[r²SCAN+rVV10] Pca2_1 Hf0.5Zr0.5O2 (001) slab in vacuum (6 cation layers), polar axis c, Hf and Zr in alternate planes, with 1 × (O²⁻ added on the positive face and O²⁻ taken off on the negative face) per 26 Å² cell, faces named by its polarization as cut (remark: not checked against measurements; the film left that phase as it relaxed, and what it became depends on the search; the k-mesh can miss a band edge): ionisation energy of the positively polarised face = 7.33 eV, IP (P⁻ surface) = 7.33 eV, EA (positive polar face) = 3.22 eV, P− surface electron affinity = 3.22 eV, computed bandgap (counting any surface states) = 4.11 eV
[one-shot HSE06 on r²SCAN+rVV10 orbitals and geometries] Pca2_1 HfO2 (011) slab in vacuum (8 cation layers), polar along c, each face carrying 1 HF per 37 Å² surface cell (remark: this method missed its lab check; it may have no barrier to the lower form; sensitive to the arrangement of H; only metastable; the k-mesh can miss a band edge): ionisation energy I from bulk Ev at the surface with positive bound charge = 7.75 eV, E_vac − E_VBM(bulk) at the negative polar surface = 10.01 eV
[r²SCAN+rVV10] freestanding ZrO2 membrane with (010) faces and 4 cation layers, derived from the antipolar orthorhombic Pbca polymorph, pristine surface, indexed using lattice parameters 10.1, 5.3 and 5.1 Å (remark: the same calculation in HSE06 missed its lab check; the k-mesh can miss a band edge): average bulk-referenced IP of the two surfaces = 8.88 eV